{"formula": "an O vacancy with added N near the interface of amorphous HfO2 on monolayer WS2", "case": "1.1 Å into the amorphous HfO2 from interface 1", "xc": "TASK", "remark": "one site in one model; a metastable level in HSE06; the defect moves or rebonds away from this site; the same calculation in HSE06 missed its lab check", "transition level above valence band of monolayer WS2 (+3/+2) [eV]": 0.07}